{"formula": "gas-phase reaction SiH3(NiPr2) → SiH2 + HNiPr2", "xc": "ωB97M-V//PBE0-D3(BJ)", "remark": "not checked against measurements", "enthalpy of activation, ΔH‡, at T = 298 K for one step [kJ/mol]": 273.6, "G_TS − G_reactants at 298 K and 1 bar, single step [kJ/mol]": 276, "G_TS − G_reactants at 500 K and 1 bar, single step [kJ/mol]": 276, "G_TS − G_reactants at 700 K and 1 bar, single step [kJ/mol]": 277}
{"formula": "the gas-phase oxidative addition MoCp2 + CH4 → MoH(CH3)Cp2", "xc": "PW6B95-D3(BJ)//ωB97X-D3(BJ)", "remark": "the same calculation in ωB97M-V missed its lab check on activation energies", "enthalpy of activation at 298 K (triplet pathway, from separated reactants) [kJ/mol]": 164.1}
{"formula": "addition MoOCl₄(g) + HCl(g) → Mo(OH)Cl₅(g)", "xc": "CCSD(T)//ωB97X-D3(BJ)", "remark": "not checked against measurements; its basis overbinds saddles with such heavy atoms, so the barrier is probably too low", "activation enthalpy at 298 K relative to the separated reactants on the singlet surface [kJ/mol]": 117.0}
{"formula": "gas-phase reaction SiCl3(CH2CH2CH3) + HOSiH2OSiH2OH → SiCl2(CH2CH2CH3)(OSiH2OSiH2OH) + HCl", "case": "path: proton relay through the neighboring OH; second reactant: a molecular model of a pair of neighbouring silanols; surface modeled: silica", "xc": "PW6B95-D3(BJ)//ωB97X-D3(BJ)", "remark": "not checked against measurements; the direct proton transfer may be lower; part of the path wasn't followed, so the barrier may be higher", "activation enthalpy at 298 K relative to the separated reactants on the singlet surface [kJ/mol]": 58.1}
{"formula": "the gas-phase ligand exchange SiBr4 + SiH3N(CH3)2 → SiBr3N(CH3)2 + SiH3Br", "xc": "PW6B95-D3(BJ)//ωB97X-D3(BJ)", "remark": "not checked against measurements; part of the path wasn't followed, so the barrier may be higher", "activation enthalpy at 298 K relative to the separated reactants on the singlet surface [kJ/mol]": 65.1}
{"formula": "gas-phase reaction Pt(MeCp)Me3 + SiH4 → Pt(MeCp)HMe2 + SiH3Me", "xc": "PBE0-D3(BJ)", "remark": "not checked against measurements; oxidative addition wasn't searched", "one-step activation enthalpy at 298 K relative to the separated reactants [kJ/mol]": 148.7, "entropy of activation at 298 K and 1 bar (elementary step, from separated reactants) [J/(mol K)]": -158}
{"formula": "gas-phase reaction SiMe(OMe)3 + NH3 → Si(NH2)(OMe)3 + CH4", "xc": "PBE0-D3(BJ)", "remark": "not checked against measurements; the barrier from the reactants' complex may be much higher", "one-step activation enthalpy at 298 K relative to the separated reactants [kJ/mol]": 194.7, "entropy of activation at 298 K and 1 bar (elementary step, from separated reactants) [J/(mol K)]": -175}
{"formula": "TaF₅ + HI → TaF₄I + HF (gas-phase protonolysis)", "xc": "r2SCAN-D4//ωB97X-D3(BJ)", "remark": "the same calculation in ωB97M-V missed its lab check on activation energies; the saddle lies below the separated products", "activation enthalpy at 298 K relative to the separated reactants on the singlet surface [kJ/mol]": 24.3}
{"formula": "bimolecular gas-phase exchange Rh(CH₂CHCH₂)₃ + SiH(CH₃)₃ → RhH(CH₂CHCH₂)₂ + Si(CH₂CHCH₂)(CH₃)₃", "xc": "r2SCAN-D4//ωB97X-D3(BJ)", "remark": "not checked against measurements", "activation enthalpy at 298 K relative to the separated reactants on the singlet surface [kJ/mol]": 126.9}
{"formula": "the gas-phase abstraction Cu(iPr-amd) + H → Cu(CH3CH(CH2)NC(CH3)NCH(CH3)CH3) + H2", "case": "iPr-amd: N,N'-diisopropylacetamidinate", "xc": "ωB97M-V//ωB97X-D3(BJ)", "remark": "this method missed its lab check on activation energies", "ΔH‡ (298 K, doublet path, vs. separated reactants) [kJ/mol]": 14.4}
{"formula": "gas-phase reaction HfI4 + Si(OSiH3)3 → HfI3 + SiI(OSiH3)3", "case": "second reactant: a molecular model of an E′ centre, which is a threefold Si with an unpaired electron; surface modeled: silica", "xc": "r2SCAN-D4//ωB97X-D3(BJ)", "remark": "not checked against measurements; the saddle lies below the separated products; another of the model's groups binds in the highest saddle, which may lie too low; strong spin-orbit coupling is left out", "ΔH‡ (298 K, doublet path, vs. separated reactants) [kJ/mol]": -5.0}
{"formula": "gas-phase reaction Mo(MeCp)(CO)(NO) + SiH3OH → MoH(OSiH3)(MeCp)(CO)(NO)", "case": "second reactant: a molecular model of a lone silanol, in its smallest model; surface modeled: silica", "xc": "PW6B95-D3(BJ)//ωB97X-D3(BJ)", "remark": "not checked against measurements", "activation enthalpy at 298 K relative to the separated reactants on the singlet surface [kJ/mol]": -19.1}
{"formula": "the gas-phase protolysis NbF5 + HCOOH → Nb(HCOO)F4 + HF", "xc": "CCSD(T)//ωB97X-D3(BJ)", "remark": "the same calculation in ωB97M-V missed its lab check on activation energies; the saddle lies below the separated products; its basis overbinds saddles with such heavy atoms, so the barrier is probably too low", "activation enthalpy at 298 K relative to the separated reactants on the singlet surface [kJ/mol]": -11.1}
{"formula": "gas-phase abstraction Rh(Me-amd)(CO)2 + H → Rh(CH3NC(CH2)NCH3)(CO)2 + H2", "case": "Me-amd: N,N'-dimethylacetamidinate", "xc": "PW6B95-D3(BJ)//ωB97X-D3(BJ)", "remark": "the same calculation in ωB97M-V missed its lab check on activation energies", "ΔH‡ (298 K, doublet path, vs. separated reactants) [kJ/mol]": 22.0}
{"formula": "gas-phase reaction HfCpCl3 + Si(OCH3)(OSiH3)3 → Hf(CH3O)CpCl2 + SiCl(OSiH3)3", "case": "second reactant: a molecular model of a methoxy group; surface modeled: silica", "xc": "ωB97M-V//ωB97X-D3(BJ)", "remark": "not checked against measurements; the saddle lies below the separated products; another of the model's groups binds in the highest saddle, which may lie too low", "activation enthalpy at 298 K relative to the separated reactants on the singlet surface [kJ/mol]": 23.2}
{"formula": "gas-phase reaction IrF5 + H2 → IrHF4 + HF", "xc": "ωB97M-V//PBE0-D3(BJ)", "remark": "not checked against measurements; oxidative addition wasn't searched", "one-step activation enthalpy at 298 K relative to the separated reactants [kJ/mol]": 4.8, "Gibbs free energy of activation at 298 K and 1 bar (one step, relative to separated reactants) [kJ/mol]": 44, "Gibbs free energy of activation at 500 K and 1 bar (one step, relative to separated reactants) [kJ/mol]": 71, "Gibbs free energy of activation at 700 K and 1 bar (one step, relative to separated reactants) [kJ/mol]": 98}
{"formula": "oxo-transfer reaction RhCl₃ + N₂O → RhOCl₃ + N₂ in the gas phase", "xc": "PBE0-D3(BJ)//ωB97X-D3(BJ)", "remark": "the same calculation in ωB97M-V missed its lab check on activation energies; a ground state's spin is unsure", "activation enthalpy at 298 K relative to the separated reactants on the singlet surface [kJ/mol]": 108.5}
{"formula": "gas-phase reaction Hf(CH3)2Cp2 + Si(OH)(CH3)(OSiH3)2 → Hf(OSi(CH3)(OSiH3)2)(CH3)2Cp + CpH", "case": "second reactant: a molecular model of a silanol beside a methyl; surface modeled: a low-k organosilicate", "xc": "PW6B95-D3(BJ)//ωB97X-D3(BJ)", "remark": "not checked against measurements; part of the path wasn't followed, so the barrier may be higher", "activation enthalpy at 298 K relative to the separated reactants on the singlet surface [kJ/mol]": 60.0}
{"formula": "gas-phase reaction Lu(OEt)3 → Lu(OH)(OEt)2 + C2H4", "xc": "ωB97M-V//PBE0-D3(BJ)", "remark": "not checked against measurements", "enthalpy of activation, ΔH‡, at T = 298 K for one step [kJ/mol]": 274.8, "G_TS − G_reactants at 298 K and 1 bar, single step [kJ/mol]": 275, "G_TS − G_reactants at 500 K and 1 bar, single step [kJ/mol]": 274, "G_TS − G_reactants at 700 K and 1 bar, single step [kJ/mol]": 274}
{"formula": "gas-phase reaction SnH3(NHtBu) → SnH2 + tBuNH2", "xc": "ωB97M-V//PBE0-D3(BJ)", "remark": "not checked against measurements", "enthalpy of activation, ΔH‡, at T = 298 K for one step [kJ/mol]": 200.1, "G_TS − G_reactants at 298 K and 1 bar, single step [kJ/mol]": 200, "G_TS − G_reactants at 500 K and 1 bar, single step [kJ/mol]": 200, "G_TS − G_reactants at 700 K and 1 bar, single step [kJ/mol]": 200}
{"formula": "bimolecular gas-phase exchange SiHCl₃ + SiH₃N(CH₃)₂ → SiCl₃N(CH₃)₂ + SiH₄", "xc": "r2SCAN-D4//ωB97X-D3(BJ)", "remark": "not checked against measurements; part of the path wasn't followed, so the barrier may be higher", "activation enthalpy at 298 K relative to the separated reactants on the singlet surface [kJ/mol]": 72.0}
{"formula": "gas-phase reaction RhF3 + NH3 → RhF2(NH2) + HF", "xc": "ωB97M-V", "remark": "not checked against measurements; the saddle lies below the separated products; unsure, as CCSD(T) disagrees; the reactants first form a complex; the barrier from the reactants' complex may be much higher", "one-step activation enthalpy at 298 K relative to the separated reactants [kJ/mol]": -65.4, "Gibbs free energy of activation at 298 K and 1 bar (one step, relative to separated reactants) [kJ/mol]": -20, "Gibbs free energy of activation at 500 K and 1 bar (one step, relative to separated reactants) [kJ/mol]": 12, "Gibbs free energy of activation at 700 K and 1 bar (one step, relative to separated reactants) [kJ/mol]": 43, "entropy of activation at 298 K and 1 bar (elementary step, from separated reactants) [J/(mol K)]": -154}
{"formula": "gas-phase protolysis WH2Cp2 + N2H4 → WH2(NH2NH)Cp + CpH", "xc": "PBE0-D3(BJ)//ωB97X-D3(BJ)", "remark": "the same calculation in ωB97M-V missed its lab check on activation energies", "activation enthalpy at 298 K relative to the separated reactants on the singlet surface [kJ/mol]": 144.3}
{"formula": "the gas-phase reaction B(NEtMe)3 + HF → BF(NEtMe)2 + HNEtMe", "xc": "ωB97M(2)//PBE0-D3(BJ)", "remark": "not checked against measurements; the barrier from the reactants' complex may be much higher", "one-step activation enthalpy at 298 K relative to the separated reactants [kJ/mol]": 43.3}
{"formula": "gas-phase protolysis Ir(MeCp)(cod) + HCOOH → Ir(HCOO)(cod) + MeCpH", "case": "MeCpH: 1-methylcyclopentadiene, cod: 1,5-cyclooctadiene", "xc": "r2SCAN-D4//ωB97X-D3(BJ)", "remark": "the same calculation in ωB97M-V missed its lab check on activation energies; the saddle lies below the separated products; part of the path wasn't followed, so the barrier may be higher", "activation enthalpy at 298 K relative to the separated reactants on the singlet surface [kJ/mol]": 71.2}
{"formula": "gas-phase reaction HfI4 + Si(OCH3)(OSiH3)3 → Hf(OSi(OSiH3)3)I3 + CH3I", "case": "second reactant: a molecular model of a methoxy group; surface modeled: silica", "xc": "r2SCAN-D4//ωB97X-D3(BJ)", "remark": "not checked against measurements; another of the model's groups binds in the highest saddle, which may lie too low", "activation enthalpy at 298 K relative to the separated reactants on the singlet surface [kJ/mol]": 114.3}
{"formula": "gas-phase reaction Hf(MeCp)Et3 → Hf(MeCp)HEt2 + C2H4", "xc": "ωB97M(2)//ωB97M-V", "remark": "not checked against measurements; the saddle lies below the separated products", "enthalpy of activation, ΔH‡, at T = 298 K for one step [kJ/mol]": 103.8}
{"formula": "the gas-phase silylation Al(CH3)2Cl + SiHCl3 → Al(SiCl3)(CH3)2 + HCl", "xc": "r2SCAN-D4//ωB97X-D3(BJ)", "remark": "not checked against measurements; the saddle lies below the separated products", "activation enthalpy at 298 K relative to the separated reactants on the singlet surface [kJ/mol]": 135.3}
{"formula": "gas-phase reaction SiF2(CH3)2 → SiF(CH2)(CH3) + HF", "xc": "RPBE//PBE0-D3(BJ)", "remark": "the same calculation in ωB97M-V missed its lab check on main-group barriers; the saddle lies below the separated products", "ΔH‡ at 298 K for one step [kJ/mol]": 333.9}
{"formula": "the gas-phase reaction AlCp3 + H2O → AlCp2(OH) + CpH", "xc": "CCSD(T)//PBE0-D3(BJ)", "remark": "not checked against measurements; the reactants first form a complex; the barrier from the reactants' complex may be much higher", "one-step activation enthalpy at 298 K relative to the separated reactants [kJ/mol]": -31.0}
{"formula": "formation of SiH₂ClSiCl₃ from SiH₂Cl₂ and SiCl₂ via gas-phase insertion", "xc": "PBE0-D3(BJ)//ωB97X-D3(BJ)", "remark": "the same calculation in ωB97M-V missed its lab check on activation energies", "activation enthalpy at 298 K relative to the separated reactants on the singlet surface [kJ/mol]": 18.1}
{"formula": "bimolecular gas-phase exchange MoF₆ + SiH₂I₂ → MoF₅I + SiH₂FI", "xc": "ωB97M-V//ωB97X-D3(BJ)", "remark": "not checked against measurements", "activation enthalpy at 298 K relative to the separated reactants on the singlet surface [kJ/mol]": 94.9}